First-principles data

LAK predicts that LuPdGe in Imm2, orthorhombic (crystal structure from r2SCAN, cell edges a, c, b in order of increasing length) has a ballistic conductance per area (across the (001) plane) of 0.220 ×10¹⁵ S/m², a ballistic conductance per area (across the (100) plane) of 0.411 ×10¹⁵ S/m², a ballistic conductance per area (across the (010) plane) of 0.209 ×10¹⁵ S/m², a ballistic conductance per area (across the (110) plane) of 0.406 ×10¹⁵ S/m², a ballistic conductance per area (across the (101) plane) of 0.374 ×10¹⁵ S/m² and a ballistic conductance per area (across the (011) plane) of 0.220 ×10¹⁵ S/m². harmonic transition-state theory on optB88-vdW//rev-vdW-DF2 gives the elementary step AlH(CH3)2* → AlH(CH3)* + CH3* on Al3Sc(111) (Al/Sc termination) precovered with 8.6 Cl per nm² (slab area 1.16 × 10⁻¹⁴ cm² per cell) (remark: the same calculation in rev-vdW-DF2 missed its lab check on clean surfaces' barriers; any barrier to entering the layer is left out) a log10 of the reaction probability per collision from the gas (300 °C, if the layer doesn't block it) of -5.8. RPBE//rev-vdW-DF2 predicts that the dissociation of adsorbed HCHO into adsorbed CH2 and O on the Hf/N-terminated HfN(100) surface has an activation barrier from the adsorbed reactant of 0.88 eV and an energy of the transition state relative to the gas-phase reactant of -1.00 eV. transition-state theory on r2SCAN+rVV10 predicts that the etch step (*Si)3Si(CH3) + H2O(g) → (*Si)2Si(CH3)(OH) + *SiH (H2O breaking the Si-Si back bond) on H-Si(111) surface with each top Si atom singly terminated (simulation box with 1.15 nm² in-plane area) (remark: this method missed its lab check on barriers) has a log10 of the rate of crossing the barrier in s⁻¹ (from the gas at 1 Torr, per free site, 25 °C) of -30.2, a log10 of the rate of crossing the barrier in s⁻¹ (from the gas at 1 Torr, per free site, 250 °C) of -16.4, a log10 of the rate of crossing the barrier in s⁻¹ (from the gas at 1 Torr, per free site, 600 °C) of -8.9 and a log10 of the rate constant of crossing the barrier in s⁻¹ (from the adsorbed state, 25 °C) of -24.4. optB86b-vdW on r2SCAN geometries gives vacancy-assisted Rh migration in TaB2 in P6/mmm, hexagonal (on the Ta sublattice, in a pair with one Ta vacancy) (remark: not checked against measurements; activation energies built on it missed their lab check) a migration barrier (within the (001) plane) of 4.56 eV, a upper bound on the migration barrier (in all three dimensions) of 7.66 eV and a top of the highest hop in which the guest moves (above the lowest guest-vacancy pair) of 1.38 eV. r2SCAN+rVV10 predicts that a free-standing (101) film of 6 cation layers cut from tetragonal (P42/nmc) ZrO2 (indexed on a 3.6 × 3.6 × 5.2 Å cell, with 2 H2O taken up on each face, doped with 1 Si for Zr per 45 Å² cell, dopants in the outermost cation layer) (remark: not checked against measurements) has a mean effective coordination number of Si of 4.0, a mean bond length of Si of 1.666 Å, a mean Bader charge of Si of 3.21 e and a mean change in the bond vectors far from the dopants of 0.02 Å. optB88-vdW//rev-vdW-DF2 predicts that the reaction NH* → H* + N* on Al/Cu-terminated θ-CuAl2(101) (remark: the same calculation in rev-vdW-DF2 missed its lab check) has an activation barrier from the adsorbed reactant of 1.30 eV. DFT (r2SCAN) gives Ca on Al's site next to Si on Al's site in wurtzite AlN in P63mc (charge 0, C1 symmetry) a mean distance from Si to 2 N neighbours (for the defect's Si) of 1.743 Å and a net spin moment of 0 μB. DFT (r2SCAN) gives polar orthorhombic (Pca21) HfO2 with Sr on 6.25% of the cation sites and Nb on 12.5% of the cation sites (σ = 0, Hf26Nb4Sr2O64 SQS (one configuration), monodomain, direction 1 = longest axis, direction 3 = +P defined from the fluorite structure) (remark: not checked against measurements) an elastic constant C11 of 292 GPa, an elastic constant C22 of 371 GPa, an elastic constant C33 of 384 GPa, an elastic constant C23 of 126 GPa, an elastic constant C13 of 89 GPa and an elastic constant C12 of 111 GPa. DFT (r2SCAN) predicts that W diffusion in bulk hcp Ru (remark: this method missed its lab check) has an energy of the substitutional W above the most stable state of W there of 0.00 eV and an energy of the pair of substitutional W and a vacancy on Ru sites above the most stable state of W there of 2.81 eV. HSE06 + one-dimensional multiphonon theory predicts that the N_O–Vac_O complex in monoclinic Ga2O3 (O sites with 4 Ga ligands, mean bond length 2.01 Å, and 3 Ga ligands, mean bond length 1.87 Å, net spin moment 1 μB when the charge is +2 and 0 μB when it is +1, metastable geometry at charge +1) (remark: the host also self-traps holes; the repulsion is overstated; such values missed their lab check badly, and real capture can be far faster) has a direct multiphonon capture cross-section at 300 K (hole capture at charge +1) of 1.2e-23 cm², a direct multiphonon capture cross-section at 450 K (hole capture at charge +1) of 2.2e-22 cm², a direct multiphonon capture coefficient at 300 K (hole capture at charge +1) of 7.2e-17 cm³/s and an activation energy of the capture cross-section near 300 K (hole capture at charge +1) of 0.19 eV. PBE0-D3(BJ)/SMD//B3LYP-D4 gives H2O2/NH3 oxidation of the Ge-Ge bond in GeH(GeH3)(OH)-GeH3, a cluster model of germanium, in water (3 extra explicit H2O, preassociated etchant at 1 mol/L, concerted oxidation) (remark: this method missed its lab check; the change with temperature is unreliable; ωB97M-V's barriers for Ge and SiGe are far above those from measured etch rates) a log10 of the Eyring rate per bond in s⁻¹ (80 °C, 1 mol/L of preassociated etchant) of -3.4. hybrid DFT (HSE06) gives Co on Hf's site in HfZrO4 in Pc (polar orthorhombic phase, Hf and Zr in alternate (001) planes, charge -1, spin 2, about C1 symmetry, nucleus: Zr with 7 O at 2.00 to 2.29 Å, 3.54 Å from the atom with the most spin) (remark: hardly checked against measurements for such a metal; the isotropic part is numerically unsure by about 3 MHz; the isotropic part lacks core polarization) an isotropic ⁹¹Zr hyperfine coupling a of -1.87 MHz. DFT (r2SCAN) predicts that Sc on Ga's site next to interstitial N in wurtzite GaN in P63mc (charge 0, C1 but nearly Cs symmetry, local vibrational mode: the highest of 3, mainly a stretch of N-N) has a harmonic wavenumber of 1289 cm-1, a harmonic wavenumber (¹⁵N in place of ¹⁴N at the defect's N) of 1263 cm-1 and a harmonic wavenumber (¹⁵N in place of ¹⁴N at an N 1.34 Å from the defect's N) of 1271 cm-1. DFT (r2SCAN) gives W-Si divacancy in WSi2 in I4/mmm (remark: not checked against measurements; a lower path may exist; uses lower magnetic states in which it wasn't relaxed) a migration volume (along c) of 1.7 Å³ and a magnitude of the saddle's imaginary frequency (along c) of 4.4 THz. RPBE//rev-vdW-DF2 predicts that SiHCl3 adsorbed on Si-terminated Mo3Si(110) precovered with 8.9 Si per nm² (1.35 nm² cell) (remark: the same calculation in rev-vdW-DF2 missed its lab check on clean surfaces; it binds differently on the clean surface) has a change in adsorption energy from the clean surface (positive if weaker) of 0.04 eV.